r2SCAN meta-GGA predicts that monoclinic B2 Ca1 O6 Sr2 [C2/m, no. 12] has a mass density of 4.01 g/cc, an energy above the convex hull of competing phases of 3 meV per atom and an E_coh per atom of 6.30 eV per atom.
r²SCAN+rVV10 gives trigonal Au6 In3 Pb1 [P-3m1, no. 164] a formation enthalpy of -0.14 eV per atom.
r²SCAN+rVV10 gives orthorhombic CaHfO3 a volume of 12.6 Å³/atom.
r2SCAN meta-GGA gives the (001) surface of AcBO3 [P21/m] a specific surface energy of 0.68 J/m2.
r2SCAN meta-GGA predicts that rhombohedral B2 Ba1 Hf1 O6 [R-3c, no. 167] has a mass density of 5.53 g/cc, an energy above the convex hull of competing phases of -40 meV per atom and an E_coh per atom of 6.99 eV per atom.
r2SCAN meta-GGA gives hexagonal As1 S1 Sr1 Ta1 [P6_3mc, no. 186] a mass density of 7.42 g/cc, an energy above the convex hull of competing phases of 415 meV per atom and an E_coh per atom of 5.03 eV per atom.
r²SCAN+rVV10 gives monoclinic Cu3 Li1 Se4 Sr2 [P2_1/m, no. 11] (anion: Se) a ΔE_hydrolysis (to H2Se) of 0.02 eV per H₂O.
r2SCAN meta-GGA predicts that monoclinic Gd5 P7 [C2/m, no. 12] has a volume of 22.2 Å³/atom.
r2SCAN meta-GGA predicts that tetragonal O5 P1 Re1 [P4/n, no. 85] (non-spin-polarized) has a volume of 11.1 Å³/atom.
DD-r²SCANH gives stishovite (SiO2) [P4_2/mnm, no. 136] a DD-r²SCANH E_g(min. direct) − E_g(fundamental) of 0.00 eV.
the Bethe-Salpeter equation (on r²SCAN's bands) predicts that tetragonal Cs2 F4 Pd1 [I4/mmm, no. 139] (gap: HSE06) has a BSE binding energy of the lowest singlet exciton of 4.774 eV and a ΔE_ST of 574.8 meV.
r2SCAN meta-GGA gives tetragonal P1 Pb1 Pt5 [P4/mmm, no. 123] a mass density of 17.49 g/cc, an energy above the convex hull of competing phases of 45 meV per atom, an E_coh per atom of 5.21 eV per atom and a N(E_F) of 0.29 per eV per atom.
PBE predicts that Zr on nitride planes Al·Al·Al·Al·Al·Al·Al·Al·Al·Ga on GaN at +0.5% strain, In in channel plane 4 (remark: planes in order from the GaN) has a 2DEG density of 27.3 10¹²/cm², a ⟨Φ_B⟩ of 1.59 eV, a minimum rumpling of a nitride plane of 0.57 Å, a two-dimensional electron gas (2DEG) depth of 7.78 Å and an energy splitting between quantized subbands of 0.964 eV.
RPBE predicts that the (001) tetragonal In7 Nd1 Rh2 surface [P4/mmm, no. 123] has an adsorption energy of atomic hydrogen at the GGA-RPBE level of 0.14 eV, a RPBE adsorption energy of CH3 of 1.10 eV and an energy of adsorption of H minus that of CH3 using the Hammer–Hansen–Nørskov revised PBE (RPBE) functional of -0.96 eV.
HSE06 hybrid DFT gives SrSm2Al2O7 [I4/mmm] (remark: 4f levels left out) a calculated E_gap of 5.09 eV.
DFT (PBE) gives hexagonal Ba1 Rh1 [P6_3/mmc, no. 194] a calculated E_gap of 0.00 eV.